Simulation summary

| Compound | Symmetry | System | Method | Principal ¹³C hyperfine value (smallest in size) [MHz] | Principal ¹³C hyperfine value (middle in size) [MHz] | Principal ¹³C hyperfine value (largest in size) [MHz] | Core-polarization part of the isotropic ¹³C hyperfine coupling [MHz] |
|---|---|---|---|---|---|---|---|
| 4H-carborundum | - | Mg substituting for Si neighboring a C interstitial, 4H polytype, charge +1, spin 1/2, on the quasi-cubic site of Si, about Cs symmetry, nucleus: C with 3 C at 1.52 to 1.66 Å and 1 Mg at 1.91 Å, part of the defect and with the most spin | hybrid DFT (HSE06) | 131 | 131 | 300 | -65.3 |
| C | Fd-3m | Au on C's site, charge -2, spin 1/2, about Cs symmetry, nucleus: C with 4 C at 1.52 to 1.55 Å, 2.32 Å from the atom with the most spin, mean of 2 alike | hybrid DFT (HSE06) | 29.6 | 29.7 | 38.3 | -2.41 |